DFT results

According to r2SCAN+SOC, the (110) surface of HfAgCuIn [F-43m] (9.2 Å film) (remark: doubtful) has a D(E) averaged from about 0.2 eV below to about 0.2 eV above EF of 0.516 states/eV per atom. According to PBEsol, the (11-20) trigonal NbHfCN surface [P3m1] (4.7 Å thick film) has a D(E) averaged from about 0.2 eV below to about 0.2 eV above EF of 0.696 states/eV per atom. At the HSE06 level, SrMgGe3 [Cmcm] shows a D(E) averaged from about 0.2 eV below to about 0.2 eV above EF of 0.265 states/eV per atom. At the PBEsol level, the (100) tetragonal Ta2TiGe2 surface [P4/mbm] (6.7 Å thick film) shows a D(E) averaged from about 0.2 eV below to about 0.2 eV above EF of 1.104 states/eV per atom. At the PBEsol level, hexagonal RhSc6As2 [P-62m] shows a D(E) averaged from about 0.2 eV below to about 0.2 eV above EF of 1.369 states/eV per atom, a G_VRH of 44.27 GPa, an aggregate Young's modulus Y (VRH) of 114.3 GPa, an elastic stiffness constant C11 of 144.3 GPa, an elastic stiffness constant C12 of 75.22 GPa and an elastic stiffness constant C13 of 64.39 GPa. According to BLYP, the (101) tetragonal Zn2Ag4Ca surface [I4/mmm] (12.5 Å thick film) has a D(E) averaged from about 0.2 eV below to about 0.2 eV above EF of 0.316 states/eV per atom. According to r2SCAN, the (100) tetragonal La2Mg5Ca surface [I4/mmm] (5.0 Å thick film) (remark: doubtful: the cells may differ in a second way, such as a distortion that only some of them made, so their differences needn't come from the stated change) has a D(E) averaged from about 0.2 eV below to about 0.2 eV above EF of 0.815 states/eV per atom. At the HSE12 level, the (110) tetragonal ordered MgIn0.75Ga0.25 surface [P4/mmm] (4.5 Å thick film) (remark: doubtful) shows a D(E) averaged from about 0.2 eV below to about 0.2 eV above EF of 0.287 states/eV per atom. According to r2SCAN, the (010) orthorhombic MnNbTaB4 surface [Imm2] (4.8 Å thick film) has a D(E) averaged from about 0.2 eV below to about 0.2 eV above EF of 0.375 states/eV per atom, a spin polarisation near the Fermi level of 2.76 % and a highest spin moment of any atom of 3.750 Bohr magnetons. At the HSE06 level, the (001) orthorhombic AlPtSc surface [Pnma] (15.0 Å thick film) shows a D(E) averaged from about 0.2 eV below to about 0.2 eV above EF of 0.423 states/eV per atom. At the BEEF-vdW level, hexagonal SnNiSc [P-62m] shows a D(E) averaged from about 0.2 eV below to about 0.2 eV above EF of 0.390 states/eV per atom. According to PBEsol, the (11-20) rhombohedral Cu2NiPd surface [R-3m] (7.8 Å thick film) has a D(E) averaged from about 0.2 eV below to about 0.2 eV above EF of 0.985 states/eV per atom, a spin polarisation near the Fermi level of -43.54 % and a highest spin moment of any atom of 0.529 Bohr magnetons. At the HSEsol level, tetragonal PtRu2Sc3 [P4/mmm] shows a D(E) averaged from about 0.2 eV below to about 0.2 eV above EF of 0.362 states/eV per atom. According to PBEsol, the (11-20) surface of BaRh2Zn [R-3m] (11.1 Å film) has a D(E) averaged from about 0.2 eV below to about 0.2 eV above EF of 0.949 states/eV per atom. At the r2SCAN+SOC level, the (11-20) trigonal AlTa2Zr3C2 surface [P3m1] (6.3 Å thick film) shows a D(E) averaged from about 0.2 eV below to about 0.2 eV above EF of 0.668 states/eV per atom. According to HSE06, hexagonal CdPdCe [P-62m] has a D(E) averaged from about 0.2 eV below to about 0.2 eV above EF of 0.543 states/eV per atom, a spin polarisation near the Fermi level of -3.62 % and a highest spin moment of any atom of 1.006 Bohr magnetons. According to PBEsol, the (100) orthorhombic NiZrSi2 surface [Cmcm] (9.2 Å thick film) has a D(E) averaged from about 0.2 eV below to about 0.2 eV above EF of 0.477 states/eV per atom. According to r2SCAN+SOC, tetragonal CoZrGe [P4/nmm] has a D(E) averaged from about 0.2 eV below to about 0.2 eV above EF of 0.757 states/eV per atom. According to r2SCAN, the (11-20) surface of Sc2N [P63mc] (6.4 Å film) has a D(E) averaged from about 0.2 eV below to about 0.2 eV above EF of 1.052 states/eV per atom. At the mBEEF level, monoclinic TiSiNbGe3 [C2] shows a D(E) averaged from about 0.2 eV below to about 0.2 eV above EF of 0.319 states/eV per atom. According to PBEsol, the (110) surface of Ti2MoAu [P4/mmm] (9.1 Å film) has a D(E) averaged from about 0.2 eV below to about 0.2 eV above EF of 0.890 states/eV per atom. According to r2SCAN, the (11-20) surface of Ti2InN [P63/mmc] (4.6 Å film) has a D(E) averaged from about 0.2 eV below to about 0.2 eV above EF of 0.427 states/eV per atom. At the PBEsol level, tetragonal In5Ti4Sc [P4/mmm] (remark: doubtful) shows a D(E) averaged from about 0.2 eV below to about 0.2 eV above EF of 0.791 states/eV per atom, a spin polarisation near the Fermi level of 7.87 % and a highest spin moment of any atom of 0.434 Bohr magnetons. According to PBEsol, the (100) monoclinic Nb2Te3 surface [C2/m] (18.6 Å thick film) has a D(E) averaged from about 0.2 eV below to about 0.2 eV above EF of 0.573 states/eV per atom. At the HSE06 level, the (110) tetragonal ZnNi4 surface [I4/m] (7.8 Å thick film) (remark: doubtful: the cells may be in different spin or electronic states, so their differences needn't come from the stated change) shows a D(E) averaged from about 0.2 eV below to about 0.2 eV above EF of 0.272 states/eV per atom, a spin polarisation near the Fermi level of 1.44 % and a highest spin moment of any atom of 0.922 Bohr magnetons. At the HSE06 level, the (001) monoclinic InLa8Mg2 surface [C2/m] (7.6 Å thick film) shows a D(E) averaged from about 0.2 eV below to about 0.2 eV above EF of 0.923 states/eV per atom. According to HISS, the (11-20) rhombohedral NiPt2Co surface [R-3m] (6.7 Å thick film) has a D(E) averaged from about 0.2 eV below to about 0.2 eV above EF of 0.228 states/eV per atom, a spin polarisation near the Fermi level of 25.15 % and a highest spin moment of any atom of 2.506 Bohr magnetons. According to r2SCAN+rVV10, a two-dimensional structure of hexagonal tantalum diselenide [P-6m2] (2L) has a D(E) averaged from about 0.2 eV below to about 0.2 eV above EF of 0.774 states/eV per atom. At the r2SCAN+D4+SOC level, tetragonal InZn2LaMg [I-4m2] shows a D(E) averaged from about 0.2 eV below to about 0.2 eV above EF of 0.509 states/eV per atom. According to PBEsol, the (100) surface of Ba2Bi [I4/mmm] (7.8 Å film) has a D(E) averaged from about 0.2 eV below to about 0.2 eV above EF of 0.855 states/eV per atom. According to r2SCAN+D3(BJ)+SOC, the (100) tetragonal GaScY surface [P4/nmm] (12.7 Å thick film) has a D(E) averaged from about 0.2 eV below to about 0.2 eV above EF of 1.228 states/eV per atom. At the r2SCAN level, monoclinic Ti2Zr2C3 [C2/m] shows a D(E) averaged from about 0.2 eV below to about 0.2 eV above EF of 0.389 states/eV per atom.